First-principles data

Crystal  System  Functional  Alloy formation energy referenced to the corresponding MoSSe and MoTeSe sheets [meV per atom]
Mo₂TeSSe₂  free-standing 2D crystal  Stillinger-Weber (force field)  22.05